Calculated properties

Within PBEsol, MoP (molybdenum monophosphide) in P-6m2, no. 187 (WC structure, sheared on the (0001) plane in the [1-100] direction, all other stresses zero) is found to have a τ_true at shear strain γ = 1.4% of 2.57 GPa, a τ_true at shear strain γ = 3.5% of 6.36 GPa, a τ_true at shear strain γ = 7% of 12.3 GPa, a τ_true at shear strain γ = 10.5% of 17.5 GPa, a τ_true at shear strain γ = 14% of 21.2 GPa and a τ_true at shear strain γ = 17.5% of 23.0 GPa.

Within harmonic transition-state theory on rev-vdW-DF2, the decomposition of surface-bound MoO2I2 to surface-bound MoOI2 and O on Mo(321) with 7.2 coadsorbed CH3 per nm² (A = 1.11 nm²) (remark: this method missed its lab check on clean surfaces' barriers; the layer rearranges into a higher form than its reference, and a lower one may exist; the saddle has no imaginary mode on a rigid slab; the search may have missed a lower arrangement of the layer; may be too fast, as any rise to the separated fragments isn't counted) is found to have a log10(kf/s⁻¹) at 200 °C of 7.0, a log10(kf/s⁻¹) at 300 °C of 7.9 and a log10(kf/s⁻¹) at 400 °C of 8.6.

Within harmonic transition-state theory on optB88-vdW//rev-vdW-DF2, the reaction Rh(hfac)(CO)2* → Rh(CO)2* + hfac* on Rh(111) precovered with 2.5 I per nm² (1.57 nm² cell, hfac: hexafluoroacetylacetonate) (remark: the same calculation in rev-vdW-DF2 missed its lab check on clean surfaces' barriers; a ligand is bound by another atom than usual; the barrier may be too high, as the path starts above the reactants' lowest state) is found to have a log10(k_rev/s⁻¹) at 300 °C, per site at unit coverages of 4.9.

Within r2SCAN on HSE06 geometries, an aluminum–carbon defect pair (Al_C–C_i) in C (carbon) in Fd-3m, no. 227 (charge -2, spin 1/2, about Cs symmetry, nucleus: C with 4 C at 1.43 to 1.60 Å, 2.25 Å from the atom with the most spin, mean of 2 alike) is found to have an atomic spin population (Voronoi partitioning) of 0.028 electrons.

An O atom (neighbours Ga at 1.93 Å (which has 4 O), In at 2.18 Å (6 O), In at 2.26 Å (4 O), In at 2.27 Å (6 O); 2.56 Å from the defect) at an O vacancy (charge 0; the missing O was bonded to 2 In and 1 Ga; nearest metals In at 1.5 Å, In at 1.8 Å, Ga at 2.2 Å, In at 3.6 Å and Ga at 3.7 Å) in In-Ga-Zn oxide (amorphous, 3:2:1 metal atomic ratio) (broadened by 1 eV, energy scale aligned to the experimental peak of ZnO) was studied in LAK with a full core hole on r2SCAN geometries (remark: such values missed their lab check; a learned potential made the glass; the structure isn't a minimum in HSE06), where its X-ray absorption onset E_onset at the O K edge (0.25 Mb criterion) equals 531.19 eV, its absorption-weighted mean photon energy ⟨E⟩ at the O K edge from 528 to 548 eV equals 538.34 eV, its O K-edge XAS peak position (1st of 3 peaks) equals 534.0 eV, its O K-edge absorption peak energy (2nd of 3 peaks) equals 538.0 eV and its O K-edge absorption peak energy (3rd of 3 peaks) equals 542.3 eV.

Within DD-r2SCAN, a scandium–carbon defect pair (Sc_Si–C_i) in 4H-carborundum (at the k site of Si, total magnetic moment 0 μ_B for q = -1 and 1 μ_B for q = -2) (remark: such barriers missed their lab check, and real ones can be far lower) is found to have a classical barrier for electron capture at charge state -1 (configuration-coordinate diagram) of 0.02 eV and a Marcus barrier height for electron trapping at the defect with charge -1 of 0.02 eV.

O diffusion along the coincidence interface of Rh(111) with N-terminated wurtzite AlN(000-1) (commensurate 4:3 interface supercell, rotated 30°, AlN strained -0.1%/-0.1%) was studied in RPBE (remark: the same calculation in r2SCAN missed its lab check; an idealized interface; metastable, as the host can rebuild around the defect), where its activation energy for migration of interstitial O along [-101] equals 0.93 eV and its activation energy for migration of interstitial O along [1-21] equals 0.93 eV.

Within r²SCAN, an O atom (bonded to 2 Ga and 1 Zn; 2.87 Å from the defect) at interstitial H (charge +1; as a hydroxyl; nearest metals Ga at 2.3 Å, Ga at 2.6 Å, In at 2.8 Å, Zn at 2.9 Å and In at 3.0 Å) in amorphous InGaZnO4 quenched at 3 K/ps (remark: not checked against measurements; a learned potential made the glass; includes a lasting rearrangement of the glass; without the cell's charged background, about 0.2 eV higher per unit of positive charge; with the core hole its sign may differ) is found to have a ΔEB(O 1s, initial state) with respect to the pristine-film O average of -0.26 eV and an initial-state O 1s core-level binding energy shift relative to the same atom in the defect-free structure of -0.65 eV.

Within HSE06 at r2SCAN's lattice, a sulfur–tellurium defect pair (S_Si–Te_Si) in c-elemental silicon (charge state 0, C_3v symmetry) is found to have a S–Si separation averaged over 3 neighbours of the defect's sulfur atom (64-site supercell, single-k-point sampling) of 2.312 Å.

the reaction CH2NH2* → CH2* + NH2* on Pt(111) was studied in RPBE//rev-vdW-DF2 (remark: not checked against measurements), where its reaction energy relative to isolated adsorbed species, without coadsorbate interactions equals 0.66 eV.

Within optB88-vdW//rev-vdW-DF2, the CNH* → CN* + H* elementary reaction on Si-terminated IrSi ((011) facet, axes b < a < c) with an Si precoverage of 15.3 per nm² (A = 1.57 nm²) (remark: not checked against measurements; the surface itself rearranges; an adsorbed state may be short-lived; the layer is metastable) is found to have a reaction energy relative to isolated adsorbed species, without coadsorbate interactions of -0.52 eV.

the cleavage of the Si–N bond of the silicon nitride cluster model SiF3-NHSi(NH2)3 by HF in aqueous solution (3 additional explicit water molecules, 1 M etchant, associative mechanism) was studied in PBE0-D3(BJ)/SMD//B3LYP-D4 (remark: this method missed its lab check), where its G(reactant complex) − G(separated reactants) at 25 °C equals -1.4 kJ mol⁻¹, its free energy of the Si–F bond-forming transition state TS1 relative to the isolated reactants at 25 °C equals 12.1 kJ mol⁻¹, its free-energy difference at 25 °C (first intermediate, an adduct, minus separated reactants) equals -50.6 kJ mol⁻¹, its ΔG of TS2 vs. separated reactants (Si–O formation, 25 °C) equals -15.6 kJ mol⁻¹, its G_rel of intermediate 2 (adduct, 25 °C, reference: reactants at infinite separation) equals -22.6 kJ mol⁻¹ and its Gibbs free energy of TS3 (2 H transfers) relative to the separated reactants at 25 °C equals -6.0 kJ mol⁻¹.

Within r2SCAN+rVV10, O3 adsorbed on an α-cristobalite SiO2(101) slab carrying 4.9 Si-H per nm² (adsorbed without dissociation, 0.61/nm²) (remark: at best metastable, as a reacted form is lower in r2SCAN+rVV10) is found to have a total Bader charge summed over the adsorbate atoms, net of nuclear charge of -0.02 e and an adsorption-induced vacuum level shift of -0.10 eV.

an Al vacancy near the SiO2/Al0.25Ga0.75N interface, polar faces of Al0.25Ga0.75N (5.9 Å into the Al0.25Ga0.75N from interface 1, the metal face, (0001), of Al0.25Ga0.75N against SiO2, at a site bonded to 4 N, Fermi level at the VBM of Al0.25Ga0.75N, against fcc Al) was studied in HISS (remark: one site in one model; not converged with the cell's size; an unsure charge correction; a hybrid's energy for a metal is a doubtful reference; not checked against measurements), where its formation energy (q = -2) equals 13.04 eV and its formation energy (q = -3) equals 15.67 eV.

the reaction CF* → C* + F* on Ru(0001) precovered with 3.9 C per nm² (1.02 nm² cell) was studied in harmonic transition-state theory on optB88-vdW//rev-vdW-DF2 (remark: the same calculation in rev-vdW-DF2 missed its lab check on clean surfaces' barriers; the layer rearranges into a higher form than its reference, and a lower one may exist; the search may have missed a lower arrangement of the layer), where its log10(kf/s⁻¹) at 200 °C equals -0.9, its log10(kf/s⁻¹) at 300 °C equals 1.5, its log10(kf/s⁻¹) at 400 °C equals 3.2 and its log10(k_rev/s⁻¹) at 300 °C, per site at unit coverages equals 3.7.

Within HSE06, Bi adsorbed on free-standing single-layer InSe (remark: lacks dispersion, which matters here; such sites, shapes and spins missed their lab check) is found to have a distance from the Bi atom to its nearest Se (charge 0) of 3.92 Å.

the gas-phase dissociative ionization e⁻ + BMe2(acac) → BMe2⁺ + acac + 2 e⁻ (acac: acetylacetonato) was studied in CCSD(T)//ωB97X-D3(BJ) (remark: not checked against measurements), where its 0 K thermochemical limit for the reaction equals 11.71 eV.

An O atom (bonded to 2 In and 2 Zn at 2.00 to 2.29 Å) in amorphous In-Zn oxide (In:Zn = 1:1) (defect-free, quenched sample 6) was studied in r2SCAN with semicore states (remark: such values missed their lab check; a learned potential made the glass), where its ¹⁷O C_Q equals -2.87 MHz.

An O atom (neighbours Ga at 1.97 Å (which has 4 O), Ga at 1.98 Å (4 O), Zn at 1.99 Å (4 O), In at 2.31 Å (5 O); 1.99 Å from the defect) at an O vacancy (charge +2; the missing O was bonded to 1 Ga and 3 Zn; nearest metals Zn at 1.7 Å, Zn at 2.4 Å, Ga at 2.4 Å, Zn at 3.0 Å and Ga at 3.3 Å) in In-Ga-Zn oxide (amorphous, 1:1:2 metal atomic ratio) (broadened by 1 eV, energy scale aligned to the experimental peak of ZnO) was studied in r2SCAN with a full core hole (remark: not checked against measurements; a learned potential made the glass; includes a lasting rearrangement of the glass), where its O K-edge XAS peak cross-section (1st of 4 peaks) equals 1.03 Mb, its X-ray absorption cross-section σ at the 2nd of 4 O K-edge peaks equals 0.61 Mb, its O K-edge NEXAFS cross section at the 3rd of 4 maxima equals 0.59 Mb and its oxygen K-edge X-ray absorption cross section at peak 4 of 4 equals 0.54 Mb.

atomic F adsorbed on Si-terminated tetragonal WSi2(112) precovered with 12.1 F per nm² (1.24 nm² cell) was studied in optB88-vdW//rev-vdW-DF2 (remark: the same calculation in rev-vdW-DF2 missed its lab check on clean surfaces; the surface itself rearranges; the layer has a lower arrangement that the search missed; the search may have missed a lower arrangement of the layer; may include a further rebuilding of the surface), where its Ead (negative = bound) equals -4.84 eV and its shift in adsorption energy vs. the clean surface (positive if weaker) equals 0.79 eV.

P on Si's site near the interface of SiO2 on Si3N4 (0.9 Å into the amorphous SiO2 from interface 2, at a site bonded to 1 N + 3 O) was studied in HSE06 (remark: one site in one model; a metastable level; this method missed its lab check), where its thermodynamic transition level ε(+1/0) relative to the valence band maximum of amorphous Si3N4 equals 2.63 eV, its thermodynamic transition level (+1/0), energy below the conduction band minimum of amorphous Si3N4 equals 1.82 eV, its thermodynamic transition level ε(+1/0) relative to the valence band maximum of amorphous SiO2 equals 4.96 eV, its thermodynamic transition level (+1/0), energy below the conduction band minimum of amorphous SiO2 equals 2.51 eV, its thermodynamic transition level ε(0/-1) relative to the valence band maximum of amorphous Si3N4 equals 2.26 eV and its thermodynamic transition level (0/-1), energy below the conduction band minimum of amorphous Si3N4 equals 2.18 eV.

Within PBEsol on r2SCAN geometries, Ag_Zr substitutional defect in amorphous Zr41Si11N48 (avg. over sites) (remark: not checked against measurements; a learned potential made the glass; some hops differ from the host atom's; some hops don't start from their lowest state; sites were chosen for an easy hop of the host's atom) is found to have an energy gained on bringing a Zr vacancy from far away to a neighbouring site of -0.66 eV and an activation energy offset from zirconium self-diffusion by vacancy hopping (migration energy difference minus vacancy binding energy) of -0.92 eV.

Within rev-vdW-DF2, cyclo[CH2CH2CH2CH2CH2CH](ads) → cyclo[CH2CH2CH2CH2CHCH](ads) + H(ads) over Si-terminated Mo5Si3 (110) (remark: the barrier may be too low, as DFT didn't follow the whole path) is found to have a C-H bond length in the transition state (breaking bond) of 1.67 Å, a TS imaginary mode frequency with a frozen slab (absolute value) of 559 cm⁻¹, a q_ads(TS), net Bader charge of -0.90 e and a zero-point energy correction to the forward activation energy of -0.18 eV.

the surface reaction Hf(NH3)Br4(ads) → Hf(HBr)(NH2)Br3(ads) on HfN(100) with Hf/N termination was studied in harmonic transition-state theory on r2SCAN+rVV10//rev-vdW-DF2 (remark: the same calculation in rev-vdW-DF2 missed its lab check on barriers), where its log10(kf/s⁻¹) at 200 °C equals -4.0, its log10(kf/s⁻¹) at 300 °C equals -1.1, its log10(kf/s⁻¹) at 400 °C equals 1.0 and its log10(k_−1/s⁻¹), reverse step, T = 300 °C equals 11.7.